Calculated properties

Formula & Space group & Case & Method & Defect formation energy [eV] \\
\hline
InAlSb2 & P-4m2 & neutral In vacancy, In-rich & r2SCAN+rVV10 & 2.81 \\